{"compound": "B2 BeTi", "method": "r²SCAN", "mass density [g/cm^3]": 3.76, "decomposition energy (negative if stable) [meV per atom]": 29, "electronic density of states at the Fermi level N(EF) [per eV per atom]": 0.24}
{"compound": "potassium hexabromostannate (K₂SnBr₆)", "space_group": "P4/mnc, no. 128", "method": "r2SCAN+rVV10", "mass density [g/cm^3]": 3.93, "decomposition energy (negative if stable) [meV per atom]": -64, "atomisation energy per atom [eV/atom]": 2.94, "lab value": "K2SnBr6 (phase not stated): density 3.783 g/cm³"}
{"compound": "Fe₄MnMgO₈", "space_group": "C2/m, no. 12", "method": "r2SCAN+U", "mass density [g/cm^3]": 4.76, "decomposition energy (negative if stable) [meV per atom]": 14}
{"compound": "vanadium dioxyfluoride (VO₂F)", "space_group": "P2₁2₁2₁, no. 19", "method": "r2SCAN+rVV10", "mass density [g/cm^3]": 3.59, "atomisation energy per atom [eV/atom]": 5.49}